Simulation summary

| Crystal | Space group | Case | Theory | Remark | Result |
|---|---|---|---|---|---|
| 2H-MoSe2 | - | Mn at the Mo position (Mn_Mo) | HSE | this method missed its lab check on levels | zero-phonon line for hole capture in charge state -1 0.79 eV; E_rel (h⁺ capture at q = -1) 0.06 eV; emission peak energy for radiative hole capture in charge state -1 0.73 eV; luminescence band width at 300 K for capture of a hole by the defect with charge -1 0.13 eV |
| zinc-blende ZnSe | - | Bi at the Zn position (Bi_Zn) | DD-RSH-CAM | a lower state may be missing | zero-phonon line for hole capture in charge state 0 2.35 eV; E_rel (h⁺ capture at q = 0) 0.54 eV; average phonon energy for hole capture in charge state 0 16 meV; lower-bound Huang-Rhys factor for capture of a hole by the defect with charge 0 33.9; classical activation barrier to radiationless hole capture at a centre of charge 0 1.51 eV; emission peak energy for radiative hole capture in charge state 0 1.81 eV |
| MgZn7Se8 | F-43m | interstitial Mo, an ordered alloy | DD-RSH-CAM | a lower state may be missing; this method missed its lab check on levels | zero-phonon line for hole capture in charge state +1 1.82 eV; E_rel (h⁺ capture at q = +1) 0.29 eV; average phonon energy for hole capture in charge state +1 26 meV; lower-bound Huang-Rhys factor for capture of a hole by the defect with charge +1 10.9; classical activation barrier to radiationless hole capture at a centre of charge +1 2.07 eV; emission peak energy for radiative hole capture in charge state +1 1.54 eV |
| ZrSiO4 | I4_1/amd, no. 141 | Co interstitial (Co_i) | HSE | a lower state may be missing; this method missed its lab check on levels | ZPL (e⁻ capture at q = +2) 3.33 eV; Franck–Condon relaxation energy on electron trapping by the +2 charge state 1.02 eV; mean phonon energy ħω for electron capture at q = +2 72 meV; lower bound on the Huang–Rhys factor S for electron capture in charge state +2 14.2; classical energy barrier to non-radiative electron capture by the defect in charge state +2 1.30 eV; peak emission energy E_em for electron capture at charge +2 (if radiative) 2.31 eV |
| zinc-blende GaP | - | Ag at the Ga position (Ag_Ga) | HSE | may be too deep | ZPL (e⁻ capture at q = -1) 1.28 eV; Franck–Condon relaxation energy on electron trapping by the -1 charge state 0.14 eV; mean phonon energy ħω for electron capture at q = -1 32 meV; lower bound on the Huang–Rhys factor S for electron capture in charge state -1 4.5; classical energy barrier to non-radiative electron capture by the defect in charge state -1 2.26 eV; peak emission energy E_em for electron capture at charge -1 (if radiative) 1.14 eV |
| monoclinic As2Se3 | - | I at the Se position (I_Se), 4e site, 2-fold As coordination, ⟨d⟩ = 2.43 Å | DD-RSH-CAM | a charge may not be stable; this method missed its lab check on levels | zero-phonon line for hole capture in charge state 0 1.23 eV; E_rel (h⁺ capture at q = 0) 0.44 eV; average phonon energy for hole capture in charge state 0 11 meV; lower-bound Huang-Rhys factor for capture of a hole by the defect with charge 0 39.8; classical activation barrier to radiationless hole capture at a centre of charge 0 0.35 eV; emission peak energy for radiative hole capture in charge state 0 0.79 eV |
| GaAl3P4 | P-43m, no. 215 | Ta interstitial (Ta_i), atomically ordered alloy | r2SCAN with HSE06 band edges | a lower state may be missing | ZPL (e⁻ capture at q = +2) 1.25 eV; Franck–Condon relaxation energy on electron trapping by the +2 charge state 0.16 eV; mean phonon energy ħω for electron capture at q = +2 34 meV; lower bound on the Huang–Rhys factor S for electron capture in charge state +2 4.8; classical energy barrier to non-radiative electron capture by the defect in charge state +2 1.80 eV; FWHM at 300 K of the luminescence from electron capture by a centre of charge +2 0.23 eV |
| Ga3AlP4 | P-43m, no. 215 | Ge at the P position (Ge_P), atomically ordered alloy | r2SCAN with HSE06 band edges | this method missed its lab check on levels | ZPL (e⁻ capture at q = 0) 1.75 eV; Franck–Condon relaxation energy on electron trapping by the 0 charge state 0.25 eV; mean phonon energy ħω for electron capture at q = 0 37 meV; lower bound on the Huang–Rhys factor S for electron capture in charge state 0 6.7; classical energy barrier to non-radiative electron capture by the defect in charge state 0 2.25 eV; FWHM at 300 K of the luminescence from electron capture by a centre of charge 0 0.29 eV |